A C atom (in C8H21N2Si; bonded to N and 3 C; one of 2 alike) of reacted SiH2(NHtBu)2 (split into C8H21N2Si (on Cu and O) and OH (with O from the slab, with no bond to the surface)) on bare Cu2O(111) (coverage 0.81 per nm²) was studied in r2SCAN on r2SCAN+rVV10 geometries (remark: another termination may be more stable; the surface is metastable, as it has a lower form; includes a rearrangement of the slab; other products may be lower), where its ground-state Bader charge of C equals 0.47 e, its atoms-in-molecules (AIM) charge on C with the core vacancy present and its charge counted equals -0.67 e, its Bader electrons gained by the adsorbate upon core-hole creation (overestimates the charge transfer) equals 0.19 and its difference between the highest and lowest initial-state C 1s shifts of like atoms equals 0.06 eV.

A surface C atom (bonded to 3 Si, and to Hf of the adsorbate; level with the adsorbate-free surface's top heavy atom) beside intact adsorbed HfCl4 on bare (11-20) face of 4H-SiC (coverage 0.93 per nm²) was studied in r2SCAN on r2SCAN+rVV10 geometries, where its ground-state Bader charge of C equals -2.56 e and its atoms-in-molecules (AIM) charge on C with the core vacancy present and its charge counted equals -2.27 e.

Within r2SCAN on r2SCAN+rVV10 geometries, a C atom (bonded to N and 3 C; one of 2 alike) of intact adsorbed SiH2(NHtBu)2 on bare, unpassivated (-111) surface of the monoclinic polymorph of ZrO₂ (coverage 0.75 per nm²) is found to have a ground-state Bader charge of C of 0.40 e, an atoms-in-molecules (AIM) charge on C with the core vacancy present and its charge counted of -0.70 e, a Bader electrons gained by the adsorbate upon core-hole creation (overestimates the charge transfer) of 0.15 and a difference between the highest and lowest initial-state C 1s shifts of like atoms of 0.10 eV.

Within r2SCAN meta-GGA, C_Al–Ge_Al in sapphire (aluminum(III) oxide) (charge 0, atom: C with 3 O at 1.50 to 1.51 Å and 1 Al at 2.10 Å, part of the defect) is found to have a ground-state Bader charge of C of 0.81 e.

A C atom (in a molecule with no bond to the surface; bonded to 3 H and C; one of 2 alike) of intact adsorbed Et2S on α-cristobalite SiO2(101) with 4.9 single silanols per nm² (coverage 0.61 per nm²) was studied in r2SCAN on r2SCAN+rVV10 geometries, where its ground-state Bader charge of C equals 0.05 e, its atoms-in-molecules (AIM) charge on C with the core vacancy present and its charge counted equals -1.10 e and its Bader electrons gained by the adsorbate upon core-hole creation (overestimates the charge transfer) equals 0.06.

Within r2SCAN on r2SCAN+rVV10 geometries, a C atom (bonded to 2 O, and to O of the surface) of intact adsorbed CO2 on hydroxylated monoclinic HfO₂(001) surface (7.6 bridging OH/nm²) (coverage 0.95 per nm²) (remark: a bond of the surface opens) is found to have a ground-state Bader charge of C of 2.25 e, an atoms-in-molecules (AIM) charge on C with the core vacancy present and its charge counted of 0.98 e and a Bader electrons gained by the adsorbate upon core-hole creation (overestimates the charge transfer) of 0.95.

A C atom (in a molecule with no bond to the surface; bonded to 3 H and Si; 3.2 Å above the adsorbate-free surface's top heavy atom; one of 2 alike) of intact adsorbed SiMe3(OMe) on Ru(0001) surface with a 1/4 ML p(2×2) oxygen adlayer in hcp hollow sites (coverage 0.99 per nm²) was studied in r2SCAN on r2SCAN+rVV10 geometries, where its ground-state Bader charge of C equals -0.81 e and its difference between the highest and lowest initial-state C 1s shifts of like atoms equals 0.08 eV.

A C atom (in C5H5Co; bonded to H, 2 C and Co; one of 5 alike) of the adsorbed product of the step Co(C5H5)(CO)* → Co(C5H5)* + CO* (earlier: CoCp(CO)2 dissociates at its bond to CO) on bare W(110) slab (coverage 0.88 per nm²) was studied in r2SCAN on r2SCAN+rVV10 geometries (remark: the product may have lower forms), where its ground-state Bader charge of C equals -0.17 e, its atoms-in-molecules (AIM) charge on C with the core vacancy present and its charge counted equals -1.24 e, its Bader electrons gained by the adsorbate upon core-hole creation (overestimates the charge transfer) equals 0.77 and its difference between the highest and lowest initial-state C 1s shifts of like atoms equals 0.10 eV.